{"compound": "CdVO3", "space_group": "Pnma", "method": "DFT-r2SCAN", "density [g/cm³]": 5.23, "energy above competing phases [meV/atom]": -2, "cohesive energy [eV/atom]": 4.98}
{"compound": "MnSeO₃", "space_group": "Cc", "method": "r2SCAN+U", "density [g/cm³]": 4.60}
{"compound": "ZrMn₂", "space_group": "Fd-3m", "method": "DFT-r2SCAN", "density [g/cm³]": 6.74}
{"compound": "Ba₃Sc₄O₉", "space_group": "R-3", "method": "DFT-PBE", "density [g/cm³]": 5.20, "energy above competing phases [meV/atom]": -9, "cohesive energy [eV/atom]": 6.36}
{"compound": "MgZrF6", "space_group": "Fm-3m", "method": "DFT-PBEsol", "density [g/cm³]": 2.99}
{"compound": "NaCo₃F₈", "space_group": "P-1", "method": "r2SCAN+U", "density [g/cm³]": 4.07}
{"compound": "BaCu₂SiP₃", "space_group": "Ama2", "system": "non-spin-polarized", "method": "DFT-r2SCAN", "density [g/cm³]": 4.70, "cohesive energy [eV/atom]": 4.08, "states at Fermi level [per eV per atom]": 0.25}
{"compound": "NiScO3", "space_group": "Cmcm", "method": "r2SCAN+U", "density [g/cm³]": 4.71, "energy above competing phases [meV/atom]": 127, "states at Fermi level [per eV per atom]": 0.04}
{"compound": "NaMnTiBr6", "space_group": "P312", "method": "r2SCAN+U+rVV10", "density [g/cm³]": 4.01}
{"compound": "Rb₄Co₃I₁₂", "space_group": "R-3m", "method": "r2SCAN+U+rVV10", "density [g/cm³]": 4.77, "energy above competing phases [meV/atom]": 79, "states at Fermi level [per eV per atom]": 0.26}
{"compound": "Cs₄Zr₃Br₁₂", "space_group": "R-3m", "method": "r2SCAN+rVV10", "density [g/cm³]": 4.58, "cohesive energy [eV/atom]": 3.84}
{"compound": "BaLaNbVO₆", "space_group": "C2/m", "method": "DFT-r2SCAN", "density [g/cm³]": 6.56, "cohesive energy [eV/atom]": 6.62}
{"compound": "Tl3Mo3Se4", "space_group": "P63/m", "system": "no spin", "method": "DFT-r2SCAN", "density [g/cm³]": 7.68, "cohesive energy [eV/atom]": 3.86, "states at Fermi level [per eV per atom]": 0.01}
{"compound": "NiAs-type LaI", "method": "r2SCAN+rVV10", "density [g/cm³]": 6.73, "cohesive energy [eV/atom]": 4.13, "states at Fermi level [per eV per atom]": 0.447}
{"compound": "MgAl₂S₄", "space_group": "Pc", "method": "DFT-r2SCAN", "density [g/cm³]": 2.20, "energy above competing phases [meV/atom]": 7, "cohesive energy [eV/atom]": 4.35}
{"compound": "BiO₂", "space_group": "C2/c", "method": "vdW-DF-cx", "density [g/cm³]": 9.43, "energy above competing phases [meV/atom]": 14}
{"compound": "Li₂SiAs₂", "space_group": "P2₁2₁2₁", "method": "DFT-r2SCAN", "density [g/cm³]": 3.32, "cohesive energy [eV/atom]": 3.25}
{"compound": "B2 SnTe", "experimental value": "SnTe (Fm-3m): density 6.44 g/cm³, cohesive energy 568 kJ/mol, or 2.94 eV per atom (heats of formation)", "method": "r2SCAN+rVV10", "density [g/cm³]": 7.14, "energy above competing phases [meV/atom]": 286, "cohesive energy [eV/atom]": 2.98, "states at Fermi level [per eV per atom]": 0.70}
{"compound": "NaMnSb", "space_group": "P4/nmm", "experimental value": "density 4.39 g/cm³ (Cu2Sb type, measured density)", "method": "DFT-PBE", "density [g/cm³]": 4.59, "energy above competing phases [meV/atom]": -3, "cohesive energy [eV/atom]": 2.79}
{"compound": "Mg₂ZnAs₂", "space_group": "P3m1", "method": "DFT-r2SCAN", "density [g/cm³]": 4.38, "energy above competing phases [meV/atom]": 9, "cohesive energy [eV/atom]": 2.73}
{"compound": "Sc3Ta5V16", "space_group": "P-43m", "method": "DFT-r2SCAN", "density [g/cm³]": 8.16, "energy above competing phases [meV/atom]": 156, "cohesive energy [eV/atom]": 5.20, "states at Fermi level [per eV per atom]": 1.24}
{"compound": "Pb2I3Cl", "space_group": "R3", "method": "DFT-PBE", "density [g/cm³]": 3.61, "energy above competing phases [meV/atom]": 20, "cohesive energy [eV/atom]": 2.66}
{"compound": "Ho₂Pd₂Pb", "space_group": "P4/mbm", "method": "DFT-r2SCAN", "density [g/cm³]": 11.33, "energy above competing phases [meV/atom]": -44, "states at Fermi level [per eV per atom]": 0.52}
{"compound": "Zr₃Ti₃CoZn₂", "space_group": "P-62m", "method": "DFT-PBE", "density [g/cm³]": 6.26, "energy above competing phases [meV/atom]": 26, "cohesive energy [eV/atom]": 4.83, "states at Fermi level [per eV per atom]": 1.42}